Computed values

Ta$_{Hf}$ in ferroelectric orthorhombic HfO$_2$ (charge -2, spin 1/2, about C1 symmetry, nucleus: O with 1 Ta at 2.06 Å and 2 Hf at 2.12 to 2.13 Å, 2.06 Å from the atom with the most spin) was studied in DD-PBE0 on HSE06 geometries (remark: this charge is never the stable one; the electron may be partly the host's own), where its ¹⁷O A$_{iso}$ equals -0.21 MHz, its ¹⁷O dipolar hyperfine coupling T (A∥ = a$_{iso}$ + 2T) equals -4.19 MHz, its C$_Q$(¹⁷O) equals 2.31 MHz and its atomic spin population (Voronoi partitioning) equals 0.042 electrons.